Calculated properties

Within r2SCAN+rVV10, MgInN2 [I-42d] is found to have a magnetic moment per atom of 0.25 μB/atom. TlAcO3 [P2_1/m] was studied in r2SCAN, where its magnetic moment per atom equals 0.00 μB/atom. SiSeS [P2_1/c] was studied in vdW-DF-cx, where its magnetic moment per atom equals 0.00 μB/atom. Ge2WO6 [P4_2/mnm] was studied in r2SCAN+U, where its magnetic moment per atom equals 0.00 μB/atom.